Calculated properties

| crystal | space group | system | functional | remark | result | lab value |
|---|---|---|---|---|---|---|
| K2NiF4-type potassium tetrafluorozincate | - | neutral F vacancy defect (VF) (2-fold site), 35-atom simulation cell | DFT-r2SCAN | - | maximum change in position of a host atom 0.158 Å | - |
| SnGeSi3 | C2/m | neutral Sn vacancy, 30-atom cell, from the pure elements | DFT-HSE06 | doubtful: it includes the strain energy of another functional's geometry | energy of formation 2.14 eV | - |
| monoclinic In₃Ag₂Au₅ | C2/c | - | r2SCAN+SOC | doubtful: it includes the strain energy of another functional's geometry | ΔE_f -0.13 eV atom⁻¹ | - |
| monoclinic ZrCr₂S₄ (001) | C2/m | slab thickness = 10.8 Å | BEEF-vdW | doubtful: it includes the strain energy of another functional's geometry | γ_surf 0.37 J/m² | - |
| monoclinic Zn₄Au₂Sc₃ | C2/m | - | MACE-MPA-0 (machine-learned potential) | - | atomic volume 18.1 Å³/atom | - |
| tetragonal Al₃InP₄ | P-4m2 | substitutional Pb on the In site (PbIn), 1 of 4 replaced | LAK | doubtful: it includes the strain energy of another functional's geometry | substitution energy 2.14 eV | - |
| IrLaGeN | - | (100)-cut slab, thickness t ≈ 10 Å (ordered-cell indices) | DFT-PBEsol | - | a-axis lattice constant 4.028 Å; lattice constant b 8.451 Å; nearest-neighbor distance averaged over all atoms 2.128 Å; out-of-plane distance between the outermost atoms 8.551 Å | - |
| monoclinic Zn₅S₂SeTe₂ | Cm | - | DFT-PBEsol | - | lowest Γ-point phonon frequency excluding acoustic modes (imaginary reported as negative) 48.80 cm-1 | - |
| orthorhombic FeRuSi (100) | Cmcm | slab thickness = 3.8 Å | DFT-HSE06 | - | calculated electronic band gap 0.00 eV | - |
| tetragonal NiTa₈ (110) | I4/mmm | slab thickness = 6.7 Å | optPBE-vdW | - | electronic DOS in a window of about ±0.2 eV centered on the Fermi energy 1.251 states/eV per atom | - |
| tetragonal Cu₄Au (110) | I4/m | slab thickness = 12.4 Å | EAM (force field) | - | γ_surf 1.64 J/m² | Cu0.8Au0.2 (alloy): mean surface energy 1.16 J/m² (1123 K) |
| monoclinic GaAuAg₂F₆ | C2/m | - | DFT-PBEsol | - | lowest Γ-point phonon frequency excluding acoustic modes (imaginary reported as negative) 60.73 cm-1 | - |